Simulation summary

crystal, system, functional, remark, lower limit of log10 of the uptake rate on Ru(0001) over that on SiO2 (150 °C), lower limit of log10 of the uptake rate on Ru(0001) over that on SiO2 (250 °C), lower limit of log10 of the uptake rate on Ru(0001) over that on SiO2 (350 °C), upper limit of log10 of the uptake rate on Ru(0001) over that on SiO2 (150 °C), upper limit of log10 of the uptake rate on Ru(0001) over that on SiO2 (250 °C), upper limit of log10 of the uptake rate on Ru(0001) over that on SiO2 (350 °C)
clean Ru(0001) vs. amorphous SiO2 with 4.1 OH/nm², "initial uptake of tricarbonyl(1,3-cyclohexadiene)ruthenium after the inhibitor acetylacetone (enol) (100 Pa; a layer with a one-molecule gap in each cell wherever it stays), precursor pressure of 10 Pa", transition-state theory on rev-vdW-DF2//r2SCAN+rVV10 (no better than guessing on published processes), "this method missed its lab check on sticking probabilities; first steps on ideal surfaces, not a film's selectivity; one patch of a glass that a learned potential made; the limits are for a further step that takes 1 s or no time; the slab has a lower form; this approach missed its lab check on selectivity; uptake on Ru(0001) may be too high; uptake on SiO2 may be too low", 5.1, 5.2, 5.3, 14.5, 14.6, 12.9